SrSn(PO4)2 (C2/c, monoclinic), Li incorporated on the Sr sublattice by r2SCAN with HSE06 band edges (remark: further charges may be stable) → unpaired electron count at charge 0 1, unpaired electron count at charge -1 0.00
Ba4PtTi2O10 (Cmce, orthorhombic), Ti monovacancy by r2SCAN with HSE06 band edges (remark: further charges may be stable) → unpaired electron count at charge +2 0.00, unpaired electron count at charge +1 1, unpaired electron count at charge 0 2, unpaired electron count at charge -1 1, unpaired electron count at charge -2 2, unpaired electron count at charge -3 1
Y3IrO6 (R-3), Mg on Y's site by r2SCAN with HSE06 band edges (remark: further charges may be stable) → unpaired electron count at charge 0 1, unpaired electron count at charge -1 0.00
ordered Sc0.25Al0.75N (Cm, monoclinic), interstitial Al by r2SCAN with HSE06 band edges → unpaired electron count at charge +3 0.00, unpaired electron count at charge +2 1, unpaired electron count at charge +1 0.00, unpaired electron count at charge 0 1
PdSe2 (palladium diselenide) (P21/c, monoclinic), F incorporated on the Se sublattice by r2SCAN+rVV10 with HSE06 band edges (remark: further charges may be stable) → unpaired electron count at charge 0 1, unpaired electron count at charge -1 0.00
Ag2SiSe3 (P21/c, monoclinic), Se-on-Si antisite by r2SCAN with HSE06 band edges (remark: further charges may be stable) → unpaired electron count at charge 0 0.00, unpaired electron count at charge -1 1, unpaired electron count at charge -2 0.00
Ca2TiSnSi2O10 (P-1, triclinic), Al incorporated on the Ti sublattice by r2SCAN with HSE06 band edges → unpaired electron count at charge +1 0.00, unpaired electron count at charge 0 1, unpaired electron count at charge -1 0.00
TiF4 (titanium tetrafluoride) (Pnma, orthorhombic), interstitial Li atom by r2SCAN+rVV10 with HSE06 band edges (remark: further charges may be stable) → unpaired electron count at charge +1 0.00, unpaired electron count at charge 0 1